Computed values

MgIn2 (space group Cmmm) by PBEsol → K_0 45 GPa
Ca2PbBr6 (space group C2/m) by r2SCAN+D3(BJ) (remark: doubtful) → conduction-band effective mass 0.87 m0
CsAuZnTe2 (space group Cmme) by r2SCAN → computed band gap E_g 1.72 eV
FeIr7 (space group Fm-3m), 20 GPa by HSE06 (remark: not the ground state; without LO-TO splitting) → maximum zone-center phonon frequency (no LO-TO splitting) 246 1/cm
Ag2ZnPbTe4 (space group I-42m), 1 GPa by MACE-MPA-0 (machine-learned potential) → volume per atom 33.0 Å³/atom
AuAgIn (space group P4/nmm) by WC (remark: doubtful: it includes the strain energy of another functional's geometry) → E_form -0.11 eV atom⁻¹
CdCN2 (space group R-3m) by r2SCAN (remark: doubtful) → c-axis lattice thermal conductivity at 300 K 9.224 W m-1 K-1
TaTiVN3 (space group P3) by MS2 (remark: doubtful: it includes the strain energy of another functional's geometry) → E_form -1.25 eV atom⁻¹
Zr2N2S (space group I4/mmm) by HSE12 → computed direct band gap 2.459 eV
Ru2GeGa (space group P4/mmm) by PBEsol → N(E) within ~0.2 eV of E_F 0.569 states/eV per atom, ⟨v_F⟩ 4.729 10⁵ m/s, Voigt–Reuss–Hill shear modulus 84.75 GPa, modulus of elasticity (Hill average) 226.6 GPa, elastic tensor component C11 388.9 GPa, elastic tensor component C12 155.4 GPa
CaAl2SnO6 (space group R3) by r2SCAN → volume per atom 10.3 Å³/atom
ScIrZn2 (space group I4/mmm) by PET-OMAD-S (machine-learned potential) (remark: without LO-TO splitting) → maximum zone-center phonon frequency (no LO-TO splitting) 284 1/cm
LiGeP (space group P3m1) by vdW-DF3-opt1 → volume per atom 18.7 Å³/atom
Ba2CrNbS5O (space group I4mm) by r2SCAN (remark: not the ground state) → magnetic moment 0.30 μB per atom
CaCdCu4O6 (space group Pmm2) by SevenNet-l3i5 (machine-learned potential) → volume per atom 12.6 Å³/atom
α-As2Te3 (space group C2/m), -1.5% uniaxial strain along [001] by rVV10 → E_strained − E_unstrained 0.724 meV atom⁻¹, axial stress under uniaxial loading (tensile positive) -0.508 GPa